Computed values

the gas-phase dissociative ionization e⁻ + WCl5(OtBu) → WCl5 + OtBu⁺ (rearranged) + 2 e⁻; B2GP-PLYP-D3(BJ)//ωB97X-D3(BJ) (remark: not checked against measurements); thermochemical onset at 0 K: 9.20 eV
gas-phase dissociative ionization e⁻ + Mn(OH)(hfac) → Mn(OH)⁺ + hfac + 2 e⁻, hfac: hexafluoroacetylacetonato; PBE0-D3(BJ)//ωB97X-D3(BJ) (remark: not checked against measurements); thermochemical onset at 0 K: 12.08 eV